Calculated properties

crystal	symmetry	case	functional	result
orthorhombic CuThKPo₃	Cmcm, No. 63	-	r2SCAN+rVV10	energy of formation -0.87 eV/atom
monoclinic Sn₂Ru₈Fe₂Ti₅Si₃(40-3) surface	C2/m, No. 12	NSP calculation	r2SCAN+rVV10	surface energy 2.83 J/m2
monoclinic Gd₂B₅(11-1) surface	P2₁/c, No. 14	-	r2SCAN	surface energy 1.59 J/m2
monoclinic Co₂LaNaO₅	P2₁/m, No. 11	-	r2SCAN+U	energy of formation -2.07 eV/atom
monoclinic NbFeYCaO₆	P2₁, No. 4	-	r2SCAN	bulk modulus 164 GPa
cubic PtZrGe	F-43m, No. 216	pair: Ge Zr	PET-MAD, in a cluster expansion on structures that the potential relaxed and DFT didn't	share of antisites at 1000 K by a learned potential's cluster expansion 0.0 %; ordering energy by a learned potential's cluster expansion 441 meV per atom
monoclinic TaBa₂K₃O₆	C2/m, No. 12	-	r2SCAN+rVV10	density 5.24 g/cm³; energy above competing phases 6 meV/atom; cohesive energy 5.32 eV/atom
orthorhombic TiTl₂O₅	Pnma, No. 62	-	r2SCAN	shear modulus 56 GPa; Young's modulus 149 GPa
Li3Ag2AuSc2Ga4O12	C2/m	-	r2SCAN	density 6.32 g/cm³; cohesive energy 4.92 eV/atom
monoclinic WAlO₄(102) surface	P2₁/c, No. 14	-	r2SCAN+U	surface energy 1.33 J/m2
monoclinic PtBi₃Ge₂O₁₁	Pc, No. 7	-	r2SCAN	density 9.55 g/cm³; energy above competing phases 25 meV/atom; cohesive energy 4.36 eV/atom; states at Fermi level 0.23 per eV per atom
orthorhombic Ti₃Sc₂Si₄	Pnma, No. 62	-	LDA	mean energy of a set of vacancies 2.55 eV